crystal, symmetry, method, bulk modulus B0 [GPa]
triclinic Sc₄Mo₄B₅C, P1, PET-OMAD-S (machine-learned potential), 130